First-principles data

Sc2Te3 (C2/m)
functional: HSE06
calculated smallest direct band-gap energy E_g,dir: 1.54 eV
calculated fundamental gap including spin–orbit effects: 0.22 eV
calculated spin-orbit-corrected direct band-gap energy: 1.22 eV

RbSrInBr6 (P-31c)
functional: HSE06
calculated smallest direct band-gap energy E_g,dir: 4.13 eV
calculated fundamental gap including spin–orbit effects: 4.03 eV

Na3PO3Se (R3c)
functional: HSE06
calculated smallest direct band-gap energy E_g,dir: 5.00 eV
calculated fundamental gap including spin–orbit effects: 4.86 eV

K1 Na1 O4 S1 (P-3m1, no. 164)
functional: HSE06
calculated smallest direct band-gap energy E_g,dir: 7.29 eV
calculated fundamental gap including spin–orbit effects: 7.19 eV